Computed values

Task: estimate the r2SCAN, of the electrons alone, at long wavelengths result for Cs2KTlF6 [Fm-3m, No. 225].
Answer: refr. index 1.506 and birefringence Δn 0.000

Task: estimate the r2SCAN, of the electrons alone, at long wavelengths result for Na2Li4Br3Cl3 [P3m1, No. 156].
Answer: refr. index 1.590 and birefringence Δn 0.002

Task: estimate the r2SCAN, of the electrons alone, at long wavelengths result for cubic MoO3.
Answer: refr. index 3.440 and birefringence Δn 0.000
When MoO3 (Pnma) is measured, the refractive index is 2.3.

Q: What does r2SCAN, of the electrons alone, at long wavelengths give for RuSbS [P21/c]?
A: The refr. index is 4.278 and the birefringence Δn is 0.157.